{"compound": "aminated monoclinic HfO2(001), with 3.8 bridging NH2 and 3.8 bridging OH per nm²", "system": "surface Hf atom (bonded to 5 O and N, and to N of the adsorbate; 1.2 Å below the adsorbate-free surface's top heavy atom) beside intact adsorbed aniline, coverage 0.95 per nm²", "method": "r2SCAN ΔSCF on r2SCAN+rVV10 geometries", "remark": "its lab check passed, but had no case like this; the surface is metastable, as it has a lower form; its calibration, in a metal, may not carry over; less sure for a transition metal in a compound", "core-level Hf 4f7/2 binding energy (from the vacuum level of the adsorbate-free surface, calibrated to one measured line) [eV]": 20.57}